LDA run on MgBaPH [P3m1] finished: mean electron mass = 0.34 electron masses